Calculated properties

According to MACE-MPA-0 (machine-learned potential), cubic cesium silver indium chloride has a lowest zone-center optical phonon frequency (negative if imaginary) of 21.58 cm⁻¹.